Computed values

formula	symmetry	case	theory	result	experiment
cubic pyrochlore calcium pyrotantalate	-	-	PBEsol	lattice constant a 10.42 Å; density 6.499 g/cm³; mean distance to the nearest neighbour 2.051 Å; mean distance from Ca to its 2 nearest neighbours 2.257 Å	a = 10.42 Å (pyrochlore)
WMoSi4	Cmmm	-	LDA	lattice constant a 4.497 Å; lattice constant b 7.775 Å; lattice constant c 4.497 Å	-
rhombohedral magnesium nitride chloride	#166	neutral V(Mg), 28 atoms per supercell	PBEsol	computed widest gap near the Fermi level 2.367 eV; computed gap between filled and empty levels 0.136 eV	-
GaAlAs2	Cm	-	PBEsol	volume 23.0 Å³/atom	-